First-principles data

We ran r2SCAN meta-GGA on monoclinic CsCuSe4 [P2_1, No. 4] and found that its formation enthalpy is -0.48 eV/atom. When orthorhombic BaFe2PdO5 [Pmma, No. 51] is calculated with r²SCAN+U, the formation enthalpy is -1.74 eV/atom. When monoclinic CaSnGeF6 [Cc, No. 9] is calculated with DFT (PBE), the formation enthalpy is -2.75 eV/atom. We ran r²SCAN+rVV10 on NaHSe [Ama2] and found that its formation enthalpy is -0.68 eV/atom. When NaHSe (II, R-3m) is measured, the formation enthalpy is -27.8 kcal/mol. We ran r2SCAN meta-GGA on tetragonal CaAlH4(BH4) [P-42m, No. 111] and found that its formation enthalpy is -0.27 eV/atom. We ran DFT (PBE) on Ca2NbN3 [C2/m] and found that its formation enthalpy is -1.13 eV/atom. When orthorhombic CuBr [Fddd, No. 70] is calculated with r2SCAN meta-GGA, the formation enthalpy is -0.30 eV/atom. As measured, CuBr (F-43m) has a formation enthalpy of -104.6 kJ/mol (298 K). When tetragonal EuV2As2 [I4/mmm, No. 139] is calculated with DFT (PBE), the formation enthalpy is -0.73 eV/atom. When orthorhombic FeRu3Ir4 [Cmmm, No. 65] (non-spin-polarized) is calculated with DFT (PBE), the formation enthalpy is -0.01 eV/atom. We ran DFT (PBE) on rhombohedral ordered Ba0.5Ca0.5Te [R-3m, No. 166] and found that its formation enthalpy is -1.71 eV/atom. We ran r2SCAN meta-GGA on trigonal CsCr3O8 [P-3m1, No. 164] and found that its formation enthalpy is -2.07 eV/atom. We ran r²SCAN+rVV10 on Zr2CCl2 [P-3m1] and found that its formation enthalpy is -1.79 eV/atom. When orthorhombic Mn3RhPt4 [Cmmm, No. 65] is calculated with r2SCAN meta-GGA, the formation enthalpy is -0.58 eV/atom. When rhombohedral TlTaS3 [R3m, No. 160] is calculated with r2SCAN meta-GGA, the formation enthalpy is -0.81 eV/atom. We ran r2SCAN meta-GGA on Ti5SiTe2 [I4/mcm] and found that its formation enthalpy is -0.68 eV/atom. When tetragonal HfTa4C5 [I4/m, No. 87] is calculated with DFT (PBE), the formation enthalpy is -0.68 eV/atom.